Relaxed structures from a DFT study of Cu on Ga's site at the Ga core of the 30° Shockley partial in GaSb (F-43m)

They can include metastable forms and reference structures, such as a clean host or a free molecule. Learned potentials proposed many of the starting structures, and made any amorphous part.

The defect in the perfect supercell (CuGa287Sb288, charge +2), relaxed in r2SCAN:
576
Lattice="22.5373 -21.2484 0 22.5373 21.2484 0 0 0 17.3492" pbc="T T T"
Sb 22.533 -18.595 -0.001
Ga 25.04 -17.711 0.001
Sb 25.038 -15.054 0.002
Ga 20.034 -14.167 -0.001
Ga 27.545 -14.17 0.003
Sb 20.033 -11.509 0
Sb 27.542 -11.514 0.005
Ga 15.025 -10.626 -0.002
Ga 22.539 -10.624 0.002
Ga 30.049 -10.628 0.003
Sb 15.026 -7.968 0
Sb 22.539 -7.968 0.002
Sb 30.049 -7.973 0.01
Ga 10.015 -7.086 -0.001
Ga 17.53 -7.082 0
Ga 25.045 -7.084 0.003
Sb 10.016 -4.428 0.001
Sb 17.53 -4.425 0.002
Sb 25.046 -4.428 0.003
Sb 32.572 -4.448 0.001
Ga 5.005 -3.544 -0.002
Ga 12.52 -3.543 0.001
Ga 20.035 -3.54 0.001
Ga 27.553 -3.548 0.001
Sb 5.005 -0.888 0
Sb 12.52 -0.885 0.003
Sb 20.035 -0.883 0.002
Sb 27.55 -0.891 0.001
Ga 7.51 -0.003 0.001
Ga 15.024 0.001 0.001
Ga 22.54 0.001 0.001
Sb 30.052 2.649 -0.001
Sb 7.51 2.654 0.003
Sb 15.024 2.661 0.003
Sb 22.538 2.657 0.001
Ga 10.015 3.54 0.004
Ga 17.527 3.548 0
Ga 25.043 3.541 -0.001
Sb 10.016 6.198 0.005
Sb 17.525 6.207 -0.001
Sb 25.041 6.196 -0.001
Ga 12.519 7.092 0.004
Ga 20.03 7.089 -0.001
Ga 15.022 10.68 0.009
Ga 36.341 -7.118 2.139
Ga 21.284 -17.709 2.167
Sb 21.284 -15.052 2.168
Sb 28.796 -15.054 2.172
Ga 16.278 -14.168 2.166
Ga 23.789 -14.167 2.17
Sb 16.278 -11.509 2.167
Sb 23.788 -11.511 2.171
Sb 31.304 -11.51 2.172
Ga 11.269 -10.628 2.166
Ga 18.782 -10.624 2.169
Ga 26.294 -10.627 2.173
Sb 11.27 -7.97 2.168
Sb 18.783 -7.966 2.17
Sb 26.293 -7.971 2.175
Sb 33.811 -7.961 2.167
Ga 13.773 -7.084 2.168
Ga 21.288 -7.082 2.171
Ga 28.799 -7.089 2.174
Sb 6.257 -4.43 2.168
Sb 13.773 -4.426 2.17
Sb 21.288 -4.425 2.171
Sb 28.805 -4.432 2.172
Sb 36.303 -4.447 2.155
Ga 31.314 -3.556 2.159
Ga 38.803 -3.557 2.153
Ga 8.762 -3.545 2.168
Ga 16.277 -3.541 2.169
Ga 23.793 -3.542 2.171
Sb 1.247 -0.888 2.167
Sb 8.762 -0.888 2.171
Sb 16.277 -0.883 2.171
Sb 23.792 -0.886 2.171
Sb 31.307 -0.896 2.167
Sb 38.811 -0.895 2.163
Ga 3.753 -0.003 2.169
Ga 11.267 -0.002 2.171
Ga 18.781 0.003 2.169
Ga 26.297 -0.003 2.168
Ga 33.811 -0.014 2.16
Ga 41.313 -0.005 2.164
Sb 33.809 2.648 2.164
Sb 3.753 2.653 2.17
Sb 11.267 2.655 2.173
Sb 18.78 2.66 2.169
Sb 26.296 2.653 2.169
Sb 41.317 2.653 2.166
Ga 6.258 3.538 2.171
Ga 13.77 3.542 2.171
Ga 21.285 3.544 2.168
Ga 28.8 3.536 2.166
Ga 36.311 3.535 2.165
Sb 13.771 6.2 2.172
Sb 21.284 6.199 2.167
Sb 28.799 6.193 2.167
Sb 36.311 6.195 2.166
Ga 8.764 7.083 2.172
Ga 16.273 7.087 2.169
Ga 23.788 7.083 2.167
Ga 31.302 7.077 2.166
Sb 16.27 9.744 2.167
Sb 23.787 9.739 2.164
Sb 31.303 9.735 2.166
Ga 11.274 10.631 2.165
Ga 18.773 10.628 2.165
Ga 26.291 10.622 2.165
Sb 18.763 13.282 2.152
Sb 26.289 13.278 2.164
Ga 21.271 14.165 2.158
Ga 28.794 14.162 2.165
Sb 21.275 16.82 2.162
Ga 23.782 17.705 2.164
Sb 22.535 -18.594 4.336
Ga 25.04 -17.709 4.338
Sb 17.529 -15.051 4.336
Sb 25.04 -15.053 4.339
Ga 20.034 -14.166 4.337
Ga 27.545 -14.168 4.34
Sb 12.522 -11.511 4.335
Sb 20.034 -11.509 4.338
Sb 27.547 -11.512 4.341
Ga 15.026 -10.625 4.336
Ga 22.538 -10.624 4.34
Ga 30.053 -10.628 4.34
Sb 15.026 -7.967 4.338
Sb 22.538 -7.968 4.341
Sb 30.053 -7.971 4.344
Ga 10.015 -7.086 4.335
Ga 17.53 -7.081 4.338
Ga 25.044 -7.083 4.342
Ga 32.561 -7.093 4.337
Sb 10.015 -4.429 4.338
Sb 17.53 -4.424 4.34
Sb 25.046 -4.428 4.341
Sb 32.559 -4.434 4.338
Sb 40.06 -4.43 4.329
Ga 35.066 -3.555 4.324
Ga 5.004 -3.544 4.335
Ga 12.519 -3.543 4.338
Ga 20.035 -3.539 4.339
Ga 27.552 -3.546 4.338
Sb 5.005 -0.888 4.338
Sb 12.519 -0.886 4.34
Sb 20.034 -0.882 4.339
Sb 27.55 -0.89 4.339
Sb 35.06 -0.894 4.333
Sb 42.567 -0.888 4.333
Ga 7.51 -0.003 4.339
Ga 15.023 0.001 4.339
Ga 22.54 0.001 4.338
Ga 30.055 -0.008 4.335
Ga 37.563 -0.007 4.331
Sb 30.053 2.65 4.336
Sb 7.51 2.654 4.34
Sb 15.023 2.658 4.341
Sb 22.538 2.657 4.338
Sb 37.563 2.652 4.334
Ga 10.014 3.541 4.341
Ga 17.527 3.543 4.338
Ga 25.043 3.54 4.337
Ga 32.556 3.533 4.333
Ga 40.066 3.539 4.334
Sb 10.016 6.197 4.341
Sb 17.528 6.199 4.338
Sb 25.042 6.196 4.336
Sb 32.556 6.192 4.334
Ga 12.52 7.085 4.341
Ga 20.031 7.084 4.335
Ga 27.546 7.08 4.335
Ga 35.059 7.079 4.334
Sb 12.52 9.741 4.339
Sb 20.031 9.74 4.334
Sb 27.545 9.736 4.334
Ga 15.027 10.623 4.339
Ga 22.534 10.625 4.332
Ga 30.049 10.62 4.334
Sb 15.022 13.278 4.34
Sb 22.531 13.279 4.329
Sb 30.049 13.277 4.334
Ga 17.525 14.16 4.327
Ga 25.036 14.165 4.33
Sb 25.036 16.82 4.334
Ga 20.026 17.703 4.332
Ga 22.533 21.246 4.336
Ga 21.284 -17.708 6.504
Sb 21.285 -15.051 6.505
Sb 28.798 -15.052 6.509
Ga 16.278 -14.166 6.503
Ga 23.79 -14.166 6.507
Sb 16.278 -11.508 6.505
Sb 23.791 -11.51 6.508
Sb 31.305 -11.51 6.511
Ga 11.269 -10.627 6.503
Ga 18.783 -10.622 6.506
Ga 26.297 -10.626 6.51
Sb 11.268 -7.97 6.505
Sb 18.783 -7.966 6.508
Sb 26.298 -7.97 6.512
Sb 33.808 -7.969 6.514
Ga 13.772 -7.084 6.505
Ga 21.288 -7.08 6.509
Ga 28.805 -7.087 6.513
Ga 36.315 -7.089 6.504
Sb 6.257 -4.43 6.505
Sb 13.772 -4.426 6.507
Sb 21.288 -4.424 6.509
Sb 28.804 -4.431 6.51
Sb 36.309 -4.431 6.503
Ga 8.762 -3.544 6.505
Ga 16.276 -3.54 6.507
Ga 23.794 -3.541 6.508
Ga 31.31 -3.55 6.507
Ga 38.814 -3.549 6.501
Sb 1.249 -0.886 6.504
Sb 8.762 -0.888 6.507
Sb 16.276 -0.882 6.509
Sb 23.792 -0.885 6.508
Sb 31.306 -0.892 6.507
Sb 38.813 -0.89 6.502
Ga 3.754 -0.001 6.506
Ga 11.266 -0.001 6.508
Ga 18.78 0.003 6.508
Ga 26.298 -0.003 6.507
Ga 33.81 -0.008 6.502
Ga 41.316 -0.003 6.502
Sb 3.755 2.655 6.506
Sb 11.267 2.655 6.51
Sb 18.78 2.66 6.509
Sb 26.296 2.653 6.506
Sb 33.809 2.651 6.503
Sb 41.318 2.655 6.503
Ga 6.259 3.54 6.508
Ga 13.771 3.543 6.509
Ga 21.285 3.543 6.506
Ga 28.8 3.536 6.504
Ga 36.312 3.538 6.502
Sb 13.771 6.199 6.511
Sb 21.285 6.198 6.505
Sb 28.799 6.193 6.504
Sb 36.312 6.196 6.503
Ga 8.765 7.083 6.51
Ga 16.276 7.082 6.508
Ga 23.789 7.083 6.503
Ga 31.303 7.077 6.503
Sb 16.277 9.736 6.509
Sb 23.788 9.738 6.503
Sb 31.303 9.735 6.504
Ga 11.274 10.623 6.511
Ga 18.779 10.625 6.502
Ga 26.292 10.623 6.502
Sb 18.782 13.28 6.498
Sb 26.291 13.278 6.5
Ga 21.284 14.165 6.498
Ga 28.795 14.163 6.502
Sb 21.281 16.821 6.501
Ga 23.785 17.706 6.503
Sb 22.537 -18.593 8.673
Ga 25.041 -17.708 8.675
Sb 17.53 -15.05 8.672
Sb 25.042 -15.052 8.675
Ga 20.035 -14.165 8.673
Ga 27.547 -14.167 8.677
Sb 12.522 -11.51 8.673
Sb 20.035 -11.508 8.675
Sb 27.549 -11.511 8.678
Ga 15.025 -10.625 8.673
Ga 22.541 -10.623 8.675
Ga 30.056 -10.627 8.681
Sb 15.025 -7.967 8.675
Sb 22.542 -7.967 8.678
Sb 30.059 -7.97 8.684
Ga 10.014 -7.086 8.673
Ga 17.529 -7.081 8.675
Ga 25.049 -7.083 8.679
Ga 32.569 -7.091 8.692
Sb 10.015 -4.429 8.675
Sb 17.53 -4.424 8.677
Sb 25.047 -4.428 8.679
Sb 32.561 -4.432 8.681
Sb 40.063 -4.429 8.674
Ga 35.069 -3.551 8.679
Ga 5.006 -3.543 8.673
Ga 12.518 -3.543 8.675
Ga 20.034 -3.539 8.677
Ga 27.554 -3.545 8.679
Sb 5.007 -0.887 8.674
Sb 12.519 -0.885 8.677
Sb 20.034 -0.882 8.678
Sb 27.55 -0.889 8.677
Sb 35.061 -0.891 8.673
Sb 42.568 -0.887 8.672
Ga -0.002 -0.001 8.672
Ga 7.511 -0.001 8.676
Ga 15.023 0.002 8.677
Ga 22.539 0.001 8.676
Ga 30.055 -0.008 8.676
Ga 37.564 -0.005 8.672
Sb 7.512 2.655 8.677
Sb 15.023 2.66 8.679
Sb 22.538 2.657 8.676
Sb 30.053 2.65 8.675
Sb 37.564 2.654 8.671
Ga 10.015 3.542 8.678
Ga 17.527 3.544 8.678
Ga 25.043 3.541 8.674
Ga 32.556 3.535 8.672
Ga 40.067 3.541 8.671
Sb 10.017 6.199 8.68
Sb 17.528 6.201 8.68
Sb 25.041 6.196 8.674
Sb 32.556 6.194 8.673
Ga 12.521 7.088 8.68
Ga 20.032 7.084 8.673
Ga 27.546 7.08 8.672
Ga 35.059 7.08 8.671
Sb 12.522 9.744 8.684
Sb 20.033 9.739 8.672
Sb 27.545 9.736 8.672
Ga 15.029 10.626 8.677
Ga 22.535 10.625 8.67
Ga 30.049 10.62 8.671
Sb 15.027 13.28 8.671
Sb 22.539 13.28 8.668
Sb 30.047 13.277 8.673
Ga 17.53 14.16 8.666
Ga 25.041 14.165 8.669
Sb 25.039 16.82 8.672
Ga 20.028 17.704 8.671
Ga 21.286 -17.707 10.841
Sb 28.799 -15.051 10.846
Sb 21.286 -15.05 10.842
Ga 16.279 -14.166 10.84
Ga 23.792 -14.165 10.844
Sb 16.278 -11.508 10.842
Sb 23.792 -11.509 10.845
Ga 11.268 -10.628 10.841
Ga 18.783 -10.623 10.842
Ga 26.299 -10.625 10.846
Sb 11.268 -7.97 10.843
Sb 18.783 -7.966 10.844
Ga 13.771 -7.084 10.843
Ga 21.288 -7.081 10.845
Sb 6.258 -4.429 10.842
Sb 13.772 -4.426 10.845
Sb 21.288 -4.425 10.846
Sb 28.808 -4.431 10.85
Ga 38.809 -3.552 10.847
Ga 8.762 -3.544 10.843
Ga 16.276 -3.54 10.845
Ga 23.793 -3.541 10.846
Sb 1.25 -0.886 10.841
Sb 8.763 -0.886 10.845
Sb 16.276 -0.882 10.846
Sb 23.792 -0.886 10.845
Sb 31.308 -0.894 10.846
Sb 38.814 -0.891 10.841
Ga 3.756 -0.001 10.842
Ga 11.267 0 10.845
Ga 18.78 0.003 10.846
Ga 26.297 -0.003 10.845
Ga 33.812 -0.009 10.843
Ga 41.316 -0.002 10.84
Sb 3.756 2.655 10.843
Sb 11.268 2.658 10.847
Sb 18.781 2.661 10.847
Sb 26.295 2.653 10.844
Sb 33.809 2.652 10.842
Sb 41.319 2.656 10.84
Ga 6.261 3.541 10.845
Ga 13.771 3.547 10.848
Ga 21.285 3.544 10.844
Ga 28.8 3.537 10.842
Ga 36.312 3.538 10.838
Sb 21.284 6.2 10.845
Sb 28.798 6.194 10.842
Sb 36.312 6.197 10.841
Ga 8.766 7.086 10.848
Ga 16.274 7.093 10.847
Ga 23.788 7.084 10.841
Ga 31.302 7.078 10.841
Sb 23.787 9.739 10.842
Sb 31.302 9.736 10.842
Ga 18.776 10.628 10.838
Ga 26.291 10.623 10.84
Sb 18.783 13.283 10.836
Sb 26.29 13.279 10.841
Ga 21.283 14.165 10.834
Ga 28.794 14.163 10.841
Sb 21.282 16.821 10.84
Ga 23.786 17.707 10.84
Sb 31.309 -11.507 10.851
Sb 26.302 -7.97 10.85
Sb 33.826 -7.958 10.866
Ga 28.812 -7.087 10.854
Ga 36.358 -7.111 10.87
Sb 36.307 -4.442 10.852
Ga 31.318 -3.553 10.855
Sb 13.771 6.206 10.851
Sb 16.272 9.751 10.853
Ga 11.278 10.634 10.858
Sb 22.536 -18.592 13.01
Ga 25.042 -17.708 13.012
Sb 25.041 -15.052 13.013
Sb 17.53 -15.05 13.009
Ga 20.035 -14.165 13.01
Ga 27.548 -14.167 13.014
Sb 12.522 -11.511 13.01
Sb 20.034 -11.508 13.012
Sb 27.547 -11.511 13.016
Ga 15.025 -10.626 13.01
Ga 22.541 -10.624 13.013
Ga 30.056 -10.624 13.019
Sb 15.025 -7.967 13.012
Sb 22.54 -7.967 13.014
Sb 30.069 -7.97 13.024
Ga 10.014 -7.086 13.011
Ga 17.529 -7.082 13.012
Ga 25.047 -7.084 13.015
Sb 10.016 -4.428 13.013
Sb 17.53 -4.424 13.014
Sb 25.047 -4.428 13.015
Sb 32.578 -4.443 13.02
Sb 40.057 -4.44 13.017
Ga 5.006 -3.543 13.011
Ga 12.519 -3.543 13.013
Ga 20.034 -3.54 13.013
Ga 27.554 -3.547 13.017
Sb 5.006 -0.887 13.012
Sb 12.52 -0.884 13.014
Sb 20.034 -0.883 13.014
Sb 27.551 -0.89 13.014
Sb 35.063 -0.895 13.011
Sb 42.567 -0.887 13.008
Ga -0.001 -0.001 13.009
Ga 7.512 -0.001 13.013
Ga 15.023 0.002 13.014
Ga 22.539 0.001 13.013
Ga 30.056 -0.008 13.014
Ga 37.562 -0.004 13.009
Sb 30.052 2.65 13.012
Sb 7.512 2.656 13.014
Sb 15.024 2.661 13.016
Sb 22.538 2.657 13.013
Sb 37.564 2.656 13.008
Ga 10.017 3.544 13.015
Ga 17.527 3.549 13.015
Ga 25.043 3.541 13.011
Ga 32.556 3.534 13.009
Ga 40.068 3.54 13.008
Sb 10.019 6.203 13.017
Sb 17.525 6.208 13.017
Sb 25.041 6.197 13.011
Sb 32.555 6.193 13.01
Ga 12.521 7.101 13.018
Ga 20.03 7.09 13.011
Ga 27.545 7.08 13.01
Ga 35.059 7.078 13.009
Sb 20.026 9.746 13.013
Sb 27.544 9.737 13.01
Sb 12.529 9.762 13.032
Ga 22.53 10.626 13.008
Ga 30.048 10.62 13.009
Ga 15.026 10.695 13.007
Sb 22.529 13.281 13.009
Sb 30.048 13.277 13.011
Ga 17.478 14.141 12.983
Ga 25.035 14.164 13.009
Sb 25.037 16.82 13.009
Ga 20.021 17.702 13.005
Ga 32.597 -7.109 13.068
Ga 35.094 -3.562 13.05
Sb 14.963 13.345 13.111
Ga 21.285 -17.709 15.179
Sb 21.285 -15.051 15.18
Sb 28.796 -15.053 15.184
Ga 16.278 -14.168 15.178
Ga 23.791 -14.167 15.181
Sb 16.278 -11.509 15.179
Sb 23.79 -11.51 15.182
Sb 31.304 -11.508 15.188
Ga 18.782 -10.624 15.18
Ga 26.297 -10.626 15.184
Ga 33.799 -10.574 15.189
Sb 11.269 -7.97 15.18
Sb 18.782 -7.967 15.181
Sb 26.297 -7.97 15.185
Sb 33.928 -7.928 15.208
Ga 13.772 -7.085 15.18
Ga 21.287 -7.082 15.182
Ga 28.807 -7.09 15.185
Cu 36.314 -7.092 15.174
Sb 36.314 -4.559 15.174
Sb 6.258 -4.429 15.18
Sb 13.773 -4.426 15.182
Sb 21.288 -4.425 15.183
Sb 28.808 -4.432 15.185
Ga 31.322 -3.56 15.184
Ga 38.763 -3.558 15.169
Ga 8.763 -3.544 15.181
Ga 16.276 -3.541 15.182
Ga 23.793 -3.542 15.183
Sb 1.247 -0.887 15.179
Sb 8.763 -0.886 15.182
Sb 16.277 -0.882 15.183
Sb 23.792 -0.886 15.182
Sb 31.308 -0.898 15.181
Sb 38.812 -0.892 15.175
Ga 3.754 -0.003 15.18
Ga 11.267 -0.001 15.183
Ga 18.781 0.003 15.182
Ga 26.297 -0.004 15.181
Ga 33.813 -0.013 15.178
Ga 41.315 -0.005 15.175
Sb 33.808 2.649 15.178
Sb 3.754 2.654 15.181
Sb 11.268 2.658 15.184
Sb 18.781 2.661 15.183
Sb 26.295 2.653 15.181
Sb 41.317 2.655 15.177
Ga 6.26 3.538 15.183
Ga 13.771 3.546 15.184
Ga 21.285 3.545 15.181
Ga 28.799 3.537 15.179
Ga 36.311 3.535 15.177
Sb 13.771 6.207 15.185
Sb 21.283 6.201 15.181
Sb 28.798 6.194 15.179
Sb 36.311 6.195 15.178
Ga 8.766 7.084 15.186
Ga 16.271 7.105 15.182
Ga 23.787 7.084 15.179
Ga 31.302 7.077 15.178
Sb 23.786 9.74 15.178
Sb 31.302 9.735 15.179
Sb 16.256 9.765 15.182
Ga 18.763 10.637 15.177
Ga 26.29 10.622 15.177
Ga 33.805 10.62 15.178
Sb 18.75 13.293 15.17
Sb 26.29 13.278 15.178
Ga 21.262 14.162 15.173
Ga 28.794 14.162 15.178
Sb 21.275 16.82 15.176
Ga 23.783 17.704 15.177
Sb 17.529 -15.052 17.347
Sb 12.522 -11.512 17.347
Ga 32.569 -7.118 17.314
Sb 40.048 -4.44 17.331
Ga 35.09 -3.575 17.297
Sb 35.062 -0.904 17.343
Sb 42.564 -0.89 17.345
Ga 30.056 -0.009 17.347
Ga 37.56 -0.01 17.342
Sb 37.563 2.652 17.346
Ga 32.555 3.533 17.346
Ga 40.066 3.537 17.346
Sb 32.556 6.193 17.347
Ga 27.545 7.08 17.347
Ga 35.059 7.078 17.346
Sb 20.025 9.745 17.344
Sb 27.545 9.736 17.347
Sb 12.524 9.751 17.345
Ga 22.529 10.625 17.345
Ga 30.048 10.62 17.347
Sb 14.938 13.325 17.256
Sb 22.526 13.281 17.341
Sb 30.049 13.277 17.347
Ga 17.46 14.143 17.338
Ga 25.034 14.164 17.344
Sb 25.035 16.82 17.346
Ga 20.015 17.699 17.341
Ga 22.532 21.244 17.347
